Computed values

[rev-vdW-DF2] Ru(CH2CHCHCH2)(PhEt) adsorbed on Ru(0001) precovered with 3.8 NH per nm², 1.59 nm² cell, PhEt: ethylbenzene (remark: this method missed its lab check on clean surfaces; a bond is so stretched that an adsorbate may be little more than its pieces): surface binding energy of the adsorbate, Eb (negative if bound) = -2.39 eV, weakening of adsorption relative to the clean surface (positive if weaker) = 1.14 eV
[rev-vdW-DF2] O3 adsorbed on Rh(211) precovered with 1.7 (Cp) per nm², 1.78 nm² cell (remark: this method missed its lab check on clean surfaces; an adsorbed state may be short-lived; it may split as it lands; the search may have missed a lower arrangement of the layer): surface binding energy of the adsorbate, Eb (negative if bound) = -3.25 eV
[RPBE-D3//r2SCAN+rVV10] SiH2(NEt2)2 adsorbed on Si(111), with one Cl on each top Si atom, coverage 0.65 per nm², intact (remark: not checked against measurements; the gap nearly closes, so it's sensitive to the cell and method): adsorption energy, negative when adsorption is favourable = -0.53 eV
[RPBE//rev-vdW-DF2] CO-precovered Mo(110) (10.7 CO per nm²) with adsorbed MoOCl4, slab cell with a surface area of 1.12 nm² (remark: the same calculation in rev-vdW-DF2 missed its lab check on clean surfaces; a pose with a barely broken bond is lower; an adsorbed state may be short-lived; it may split as it lands): surface binding energy of the adsorbate, Eb (negative if bound) = 0.15 eV
[optB88-vdW//rev-vdW-DF2] CH2CHCH2-precovered Ir(211) (1.8 CH2CHCH2 per nm²) with adsorbed N2H4, slab cell with a surface area of 1.09 nm² (remark: the same calculation in rev-vdW-DF2 missed its lab check on clean surfaces): surface binding energy of the adsorbate, Eb (negative if bound) = -1.53 eV, weakening of adsorption relative to the clean surface (positive if weaker) = 0.49 eV